orthorhombic SrLaMn2O6 in Imm2 was studied in r2SCAN+U, where its net moment equals 0.70 μB per atom.
Within r2SCAN+U, trigonal YbFeTeO6 in P-31c is found to have a net moment of 0.44 μB per atom.
Within r2SCAN, monoclinic CaY3Ru in C2/m is found to have a net moment of 0.16 μB per atom.
Within r2SCAN+U, monoclinic PuV3O9 in C2/c is found to have a net moment of 0.38 μB per atom.